Simulation summary

[PBEsol ΔSCF on r²SCAN+rVV10 geometries] Mo(110) surface with a 1/2 ML (2×1) oxygen overlayer in threefold sites, surface Mo atom (bonded to O and 10 Mo, and to C of the adsorbate; 1.0 Å below the adsorbate-free surface's top heavy atom) beside intact adsorbed CO, 0.89 nm⁻² coverage: EB(Mo 3d5/2) (EF = 0, calibrated to one experimental line) = 228.00 eV, ΔEB(Mo 3d5/2) relative to the substrate line = 0.10 eV